We ran r²SCAN+rVV10 on the reaction BH3(g) → BH2* + H* (dissociative adsorption) at the two atoms of one dimer (bare Si and bare Si) on clean Si(001)-2×1, with one C atom in the nearest like top site that isn't bonded to the site (2.36 nm² cell) and found that its TS distance between the B and Si atoms that become bonded is 1.97 Å, its TS distance between the H and Si atoms that become bonded is 1.53 Å, its d(B–H) at the TS (bond cleaved) is 1.91 Å and its lower bound on the imaginary frequency of the transition state is 290 cm⁻¹. When a Co substitutional on Al in Ru$_{2}$Al$_{3}$ in I4/mmm (the 4e Al site) is calculated with DFT-PBEsol, the local magnetic moment of the Co defect atom, positive when parallel to the cell's total moment is 1.47 Bohr magnetons. We ran DFT-r2SCAN on an O atom (bonded to 3 In and 1 Ga; 3.15 Å from the defect) at an O vacancy holding one H (charge +1; as H on metal; the missing O was bonded to 2 In and 1 Zn; nearest metals In at 2.1 Å, In at 2.1 Å, Zn at 2.7 Å, Zn at 3.6 Å and Zn at 3.6 Å) in InGaZnO$_{4}$ in a low-density amorphous state at 5.53 g/cm³ (remark: such values missed their lab check; a learned potential made the glass) and found that its electric quadrupole coupling constant C_Q of the O-17 nucleus is -2.46 MHz and its EFG tensor asymmetry is 0.19. When the conversion of W(CH$_{3}$)$_{6}$(g) + Si$_{2}$H$_{6}$(g) into WSi$_{2}$(s) + 3 H$_{2}$(g) + 6 CH$_{3}$(g) is calculated with optB88-vdW//rev-vdW-DF2 (remark: this method missed its lab check, putting depositions too far uphill), the electronic energy change of the reaction, ΔE is 6.41 eV, the reaction Gibbs energy at 200 °C with all gaseous species at partial pressures of 1 bar is 1.14 eV, the reaction Gibbs energy at 300 °C with all gaseous species at partial pressures of 1 bar is 0.19 eV and the reaction Gibbs energy at 400 °C with all gaseous species at partial pressures of 1 bar is -0.76 eV. When an In atom (bonded to 5 O at 2.08 to 2.33 Å) in a-InZnO (In:Zn = 1:3) (defect-free, quenched sample 3) is calculated with HSE06 on r²SCAN geometries (remark: such values missed their lab check, which had only other elements; a learned potential made the glass), the ¹¹⁵In C_Q is -288 MHz. When Mn occupying Mo sites at a symmetric tilt boundary in C11b MoSi$_{2}$ (boundary plane (112), tilt axis [1$\bar{1}$0]) (4.89 solute atoms per nm²) is calculated with LDA + Landauer transport (remark: the same calculation in r2SCAN missed its lab check on pure metals' clean boundaries; the functionals differ widely on the added resistance; what a magnetic solute adds depends strongly on the functional; the functionals differ on the solute's moment; may not be converged; sensitive to the cell, as the crystal has few channels; its magnetic state is unsure), the AR_↑ is 53.5 fΩ m² and the specific resistance of the spin-down channel is 53.5 fΩ m². We ran rev-vdW-DF2 on O2 adsorbed on bare Ti(0001) (coverage 0.84 per nm², reacted: split into 2 × O (on Ti), 1 O-O bond opened) (remark: the same calculation in r2SCAN+rVV10 missed its lab check; the program warned about an electronic state) and found that its ΔE$_{ads}$, reactive, from the gas phase (exothermic < 0) is -12.03 eV. We ran DFT-HSE06 on C on S's site in wurtzite CdS in P63mc (remark: a further charge may be stable) and found that its highest thermodynamically stable charge state is 3 e. We ran HISS on H interstitial in an amorphous Ga-Zn mixed oxide (Ga:Zn = 1:5 by moles of metal) (Fermi level at the conduction band minimum, against ½H2) (remark: a learned potential made the glass; not checked against measurements; some of its traps are shallow in r2SCAN, and may ionise in a larger cell) and found that its σ(E$_{f}$) over sites, q = -1 is 0.34 eV. When Al(CH₃CH(CH₂)CH₃)3* + TiI₄* → Al(CH₃CH(CH₂)CH₃)3I* + TiI₃* on the Al-terminated Al₃Ti(110) surface is calculated with optB88-vdW//rev-vdW-DF2 (remark: this method puts whole depositions too far uphill), the ΔE$_{rxn}$ (species adsorbed separately) is -0.07 eV. When one N atom replacing one O atom in amorphous In-Zn oxide (In:Zn atomic ratio 5:1) (at an O site originally bonded to Zn at 1.97 Å, Zn at 2.01 Å, In at 2.16 Å, In at 2.18 Å, Fermi level at the conduction band minimum, against ½N2 and ½O2) is calculated with DFT-r2SCAN (remark: a learned potential made the glass; not checked against measurements, and a related check on crystals missed; one site in one model; in a larger cell the conduction band may take its electrons), the charged-state formation energy (q = +1) is 5.14 eV. We ran r²SCAN-D4//ωB97X-D3(BJ) on the reaction Mo(O)HCl(g) → Mo(O)H(g) + Cl(g) (remark: not checked against measurements) and found that its bond dissociation energy at 0 K is 4.71 eV. We ran ωB97M-V//PBE0-D3(BJ) on the gas-phase reaction GaCl2(StBu) → GaCl2(SH) + Me2C=CH2 (remark: not checked against measurements) and found that its ΔH$_{rxn}$ at 298 K is 75.9 kJ mol⁻¹, its ΔG (298 K, 1 bar) is 19 kJ mol⁻¹, its ΔG (500 K, 1 bar) is -21 kJ mol⁻¹ and its ΔG (700 K, 1 bar) is -61 kJ mol⁻¹. We ran ωB97M-V//PBE0-D3(BJ) on the gas-phase reaction GeCl3(NC4H8) → GeCl3 + NC4H8 (NC4H8: pyrrolidino) (remark: not checked against measurements) and found that its reaction enthalpy for bond cleavage at 298 K is 293.3 kJ mol⁻¹, its ΔG (298 K, 1 bar) is 237 kJ mol⁻¹, its ΔG (500 K, 1 bar) is 196 kJ mol⁻¹ and its ΔG (700 K, 1 bar) is 155 kJ mol⁻¹. We ran CCSD(T)//ωB97X-D3(BJ) on the electron-attachment-induced cleavage of vapor-phase WHCl into neutral WH and the atomic chlorine anion (remark: not checked against measurements) and found that its thermochemical onset at 0 K is 0.78 eV. We ran PBE0-D3(BJ) on the gas-phase reaction Ni(CO)3(thf) → Ni(CO)3 + THF (thf: tetrahydrofuran) (remark: this method missed its lab check) and found that its reaction enthalpy for bond cleavage at 298 K is 34.5 kJ mol⁻¹ and its ΔS of reaction at T = 298 K and p = 1 bar is 150 J/(mol K). We ran HSE06 on r²SCAN geometries on an extra Li atom in amorphous Ga2O3 (charge +1, Fermi level at mid-gap, mean over cells' lowest sites) (remark: not checked against measurements; a learned potential made the glass) and found that its E$_{sol}$ (ref. free Li atom) is -5.24 eV. When the gas-phase dissociative electron attachment e⁻ + MoCpMe(CO)3 → MoCp(CO)3 + CH3⁻ is calculated with r²SCAN-D4//ωB97X-D3(BJ) (remark: not checked against measurements), the thermochemical onset at 0 K is 1.86 eV. We ran a collision-limit estimate on ωB97M(2)//PBE0-D3(BJ) with Lindemann falloff on the gas-phase reaction BH2OH → BH2O + H (remark: not checked against measurements) and found that its log10 of the upper-bound first-order rate constant (s⁻¹) at 300 °C under 100 Pa of N$_{2}$ is -24.5. We ran HSE06 + Boltzmann transport with a constant mean free path on Pd$_{3}$Bi$_{2}$S$_{2}$ in C2/m (r2SCAN structure, axes c < b < a) (remark: the same calculation in r2SCAN missed its lab check; so anisotropic that a polycrystal's value can lie far from the mean) and found that its ordinary ⟨R$_{H}$⟩ (295 K, B → 0, orientation average) is 1.77 ×10⁻¹⁰ m³/C. Experimentally, CuF2 (P21/c) has a formation enthalpy of -542.7 kJ/mol (298 K). We ran optB88-vdW//rev-vdW-DF2 on monoclinic CuF2 in P21/c (remark: not checked against measurements; open d shells are described poorly without a U) and found that its formation energy is -1.67 eV atom⁻¹. We ran ωB97M-V//r²SCAN+rVV10 on the reaction C5H13O3Si* + H* → C5H14O3Si at a full inhibitor layer of trimethoxy(propyl)silane (bound by Si(nPr)(OMe)3 + H* → SiC5H13O2* + CH4O; 1.6 per nm²) on amorphous Ta2O5 with 4.7 OH per nm² (1.27 nm² cell) (remark: r2SCAN+rVV10 missed its lab check on layers' densities and losses; a higher saddle may lie on the way; one patch of a glass that a learned potential made; other bonds change too; the slab has a lower form) and found that its activation energy is 1.44 eV. We ran r²SCAN+rVV10 on AlCl₃ on GaN(0001), top Ga atoms three-quarters OH-terminated and one-quarter H₂O-terminated (coverage 0.95 per nm², intact) (remark: not checked against measurements; the slab has an unscreened polarization field; counts from the monomer, though the vapour can be largely dimers; the surface is metastable, as it has a lower form; a bond of the surface opens) and found that its E$_{ad}$ (negative values indicate attraction to the surface) is -2.95 eV. When the reaction 2 Ru(chd)(CO)3(g) + 9 SiH2Cl2(g) → Ru2Si3(s) + 2 C6H6(g) + 6 SiHCl3(g) + 6 CO(g) + 8 H2(g) (chd: 1,3-cyclohexadiene) is calculated with RPBE//rev-vdW-DF2 (remark: this method missed its lab check, putting depositions too far uphill), the electronic energy change of the reaction, ΔE is 1.32 eV, the reaction Gibbs energy at 200 °C with all gaseous species at partial pressures of 1 bar is -5.98 eV, the reaction Gibbs energy at 300 °C with all gaseous species at partial pressures of 1 bar is -7.29 eV and the reaction Gibbs energy at 400 °C with all gaseous species at partial pressures of 1 bar is -8.60 eV.